Simulation summary

crystal & space group & system & method & remark & result \\
\hline
tetragonal Sr$_2$CaNBi & No. 123 & - & r2SCAN meta-GGA & - & mean electron effective mass 0.12 m_e \\
rhombohedral intermetallic W$_7$Co$_6$ & No. 166 & (10-10) biaxial strain, ε = +2.4% & r2SCAN meta-GGA & - & calculated band gap 0.0 eV \\
tetragonal lithium cadmium gallium telluride (LiCd$_2$GaTe$_4$) & No. 82 & - & MGGAC & doubtful & mean electron effective mass 0.29 m_e \\
cubic intermetallic Ti$_7$Co & No. 200 & - & N12-SX & - & density of states within about 0.2 eV of the Fermi level 1.022 states/eV per atom \\
Hg5SSeTe3 & R3m & (0001) in-plane biaxial strain of +0.8% & r2SCAN meta-GGA & - & volume 33 Å³/atom \\
triclinic C$_7$H$_6$ClNO$_4$S & No. 2 & -1.5% uniaxial deformation along [001], cell otherwise fixed & PET-OMat-S+D3(BJ) (machine-learned potential) & - & energy relative to the unstrained cell 0.112 meV/atom; uniaxial stress, positive in tension -0.301 GPa \\
tetragonal intermetallic WMo$_2$Ni & No. 123 & - & DFT (PBEsol) & - & volume 14 Å³/atom \\
rhombohedral hafnium copper silver sulfide (Hf$_3$Cu$_2$AgS$_8$) & No. 166 & - & DFT-LDA & doubtful: it includes the strain energy of another functional's geometry & formation energy -1.1 eV/atom \\
orthorhombic intermetallic Mg$_4$La$_2$PtCd & No. 38 & - & r2SCAN meta-GGA & - & formation energy -0.5 eV/atom \\
rhombohedral ordered Sn$_{0.125}$Ge$_{0.5625}$Si$_{0.3125}$ & No. 160 & - & GFN1-xTB (tight binding) & - & volume 24 Å³/atom \\
monoclinic intermetallic Pd$_3$PtNi$_6$ & No. 8 & Cm-ordered, unlike-pair fraction 41% & r2SCAN+rVV10 & - & net magnetic moment 0.6 μB/atom \\
tetragonal intermetallic Sc$_2$HfZr$_3$Zn$_6$ & No. 107 & - & r2SCAN meta-GGA & - & lattice constant a 4.668 Å; lattice constant c 20.08 Å; density 7.093 g/cm³; mean distance to the nearest neighbour 2.855 Å; shortest distance from Zr to its first shell of neighbours 2.859 Å; longest distance from Zr to its first shell of neighbours 2.906 Å \\
C4H12Cl2CoN20 & P4nc & at 4 GPa & r2SCAN meta-GGA & - & largest spin moment on one atom 0.889 μB \\
tetragonal barium ruthenium niobium oxide (Ba$_2$RuNbO$_6$) & No. 123 & P4/mmm-ordered, unlike-pair fraction 33% & HSE06 hybrid DFT & - & calculated band gap 0.0 eV \\
tetragonal intermetallic Pt$_3$Ni & No. 123 & +0.8% axial strain in the [001] direction & r2SCAN meta-GGA & - & net magnetic moment 0.5 μB/atom \\
triclinic C$_6$H$_{16}$Al$_2$Cl$_4$N$_2$ & No. 2 & +1% axial strain in the [010] direction & HSE06+BSE & - & binding energy of the lowest direct exciton 1.721 eV; energy of the lowest bright exciton 5.795 eV; refractive index at 589 nm with excitons 1.690 \\